Within HSE06 hybrid DFT, a calcium atom occupying a magnesium lattice site (CaMg) in MgLaCuZn [F4̄3m] (1 in 8) is found to have an electronic DOS in a window of about ±0.4 eV centered on the Fermi energy of 0.470 states/eV per atom.
Within r2SCAN meta-GGA, Ge₂SbSe₃ [P1̄] is found to have an electronic DOS in a window of about ±0.4 eV centered on the Fermi energy of 0.200 states/eV per atom.
Within DFT (PBEsol), a neutral lithium-on-zirconium antisite defect (LiZr) (site 2 of 2) in LiZr₃ [I4/mmm] (32-atom cell) is found to have an electronic DOS in a window of about ±0.4 eV centered on the Fermi energy of 1.034 states/eV per atom.
Within r2SCAN+D3(BJ), Li₂IrI₆ [P3̄1m] (remark: doubtful: the cells may be in different spin or electronic states, so their differences needn't come from the stated change) is found to have an electronic DOS in a window of about ±0.4 eV centered on the Fermi energy of 0.733 states/eV per atom.
Within N12, Ba4HfRu3O12 [R-3m] is found to have an electronic DOS in a window of about ±0.4 eV centered on the Fermi energy of 0.445 states/eV per atom, a spin polarization ratio near the Fermi energy of -26.00 % and a largest atomic spin magnetic moment of 0.979 Bohr magnetons.
Within DFT-LDA, a manganese atom occupying a chromium lattice site (MnCr) (site 2 of 4) in Cr₂Nb₂C₃Si [P3m1] (25% Mn) is found to have an electronic DOS in a window of about ±0.4 eV centered on the Fermi energy of 0.722 states/eV per atom, a spin polarization ratio near the Fermi energy of 19.42 %, a net μ_spin per cell of 6.077 Bohr magnetons and a largest atomic spin magnetic moment of 2.174 Bohr magnetons.
The neutral arsenic vacancy (VAs) (site 2 of 2) in Y₈SiAs₄S₃ [R3̄m] (32-atom cell) was studied in optB88-vdW, where its electronic DOS in a window of about ±0.4 eV centered on the Fermi energy equals 0.312 states/eV per atom.
Within DFT (PBEsol), Ni substituting for Co (site 1 of 3) in UCo3 [C2/m] (1 in 27) is found to have an electronic DOS in a window of about ±0.4 eV centered on the Fermi energy of 1.621 states/eV per atom.